First-principles data

Ba4N2HI in R-3m, +1.5% uniaxial strain along [0001] / AM05 / strain energy: 1.037 meV atom⁻¹ / applied uniaxial stress (σ > 0 for tension): 0.807 GPa
monoclinic NbSnS₄ in P2/m, no. 10 / HSE06+D3(BJ) / density of electronic states g(E) within roughly 0.4 eV on either side of the Fermi level: 0.296 states/eV per atom
orthorhombic Ca₂Y₂AgAuSe₂Te₄ in Amm2, no. 38, constrained to the Sr₂Y₂AgAuSe₂Te₄ lattice / r2SCAN / ⟨d_NN⟩: 2.828 Å / average nearest-neighbor distance at the 2-coordinate Ca site: 3.073 Å
trigonal KAgZrF₆ in P312, no. 149, at 10 gigapascals / r2SCAN (remark: doubtful: two programs disagree under PBEsol) / lattice parameter c: 4.113 Å